Within LDA, ZB Zn₀.₆₇Mg₀.₃₃O containing germanium dopants on 4.17% of cation sites and compensating cation vacancies at a site fraction of 4.17% (zero external stress, random alloy modelled by one Zn₂₈Mg₁₆Ge₂O₄₈ SQS) (remark: not checked against measurements) is found to have an energy relative to the wurtzite phase of 40.0 meV per formula unit.
Within LDA, Na/Y co-doped zinc-blende ZnO (4.17% Na and 4.17% Y, as fractions of cation sites) (zero external stress, random alloy modelled by one Zn₄₄Na₂Y₂O₄₈ SQS) (remark: not checked against measurements) is found to have an energy relative to the wurtzite phase of 28.8 meV per formula unit.
Within HSE06 on r2SCAN+rVV10 geometries, zinc blende ZnS with Mg on 41.7% of the cation sites (stress-free, one quasi-random Zn28Mg20S48 cell) (remark: not checked against measurements) is found to have an energy relative to the wurtzite phase of 4.5 meV per formula unit.
Be/Zr co-doped zinc-blende AlN (12.5% Be and 12.5% Zr, as fractions of cation sites) (zero external stress, random alloy modelled by one Al₃₆Be₆Zr₆N₄₈ SQS) was studied in LDA (remark: not checked against measurements), where its energy relative to the wurtzite phase equals 45.2 meV per formula unit.
Within r2SCAN+rVV10, Na/Ga co-doped zinc-blende ZnO (8.33% Na and 8.33% Ga, as fractions of cation sites) (zero external stress, random alloy modelled by one Zn₄₀Na₄Ga₄O₄₈ SQS) (remark: not checked against measurements) is found to have an energy relative to the wurtzite phase of 3.2 meV per formula unit.
Zn/Ti co-doped zinc-blende Al₀.₇₅Sc₀.₂₅N (8.33% Zn and 8.33% Ti, as fractions of cation sites) (zero external stress, random alloy modelled by one Al₂₈Sc₁₂Ti₄Zn₄N₄₈ SQS) was studied in GGA-PBEsol (remark: not checked against measurements), where its energy relative to the wurtzite phase equals 89.1 meV per formula unit.
cubic rocksalt (B1) GaN with magnesium and molybdenum substituting 12.5% and 4.17% of the cations, respectively (zero external stress, random alloy modelled by one Ga₄₀Mg₆Mo₂N₄₈ SQS) was studied in LDA (remark: the same calculation in r2SCAN+rVV10 missed its lab check), where its energy relative to the wurtzite phase equals 601.3 meV per formula unit.
Ca/Nb co-doped zinc-blende GaN (33.3% Ca and 16.7% Nb, as fractions of cation sites) (zero external stress, random alloy modelled by one Ga₂₄Ca₁₆Nb₈N₄₈ SQS) was studied in LDA (remark: not checked against measurements), where its energy relative to the wurtzite phase equals 52.6 meV per formula unit.
Within HSE06 on r2SCAN+rVV10 geometries, rock salt GaN with Ca on 25% of the cation sites and Ge on 25% of the cation sites (stress-free, one quasi-random Ga24Ca12Ge12N48 cell) (remark: the same calculation in r2SCAN+rVV10 missed its lab check) is found to have an energy relative to the wurtzite phase of 496.0 meV per formula unit.
rock salt GaN with Ca on 8.33% of the cation sites and Nb on 4.17% of the cation sites (stress-free, one quasi-random Ga42Ca4Nb2N48 cell) was studied in GGA-PBEsol (remark: the same calculation in r2SCAN+rVV10 missed its lab check), where its energy relative to the wurtzite phase equals 647.3 meV per formula unit.
Mg/Hf co-doped zinc-blende Al₀.₇₅Sc₀.₂₅N (2.08% Mg and 2.08% Hf, as fractions of cation sites) (zero external stress, random alloy modelled by one Al₃₄Sc₁₂HfMgN₄₈ SQS) was studied in LDA (remark: not checked against measurements), where its energy relative to the wurtzite phase equals 106.4 meV per formula unit.
Within r²SCAN, zinc blende GaN with Cr on 16.7% of the cation sites (stress-free, one quasi-random Ga40Cr8N48 cell) (remark: not checked against measurements; a structure has almost no gap, so the k-mesh may be too coarse) is found to have an energy relative to the wurtzite phase of -0.2 meV per formula unit.